First-principles data

## In5Ga3As8 (space group Pmm2), Pmm2 configuration, 54% heteroatomic pairs
LAK results
remark: doubtful: it includes the strain energy of another functional's geometry
energy relative to the Pmm2 ordering with 38% unlike pairs: 0.178 meV/atom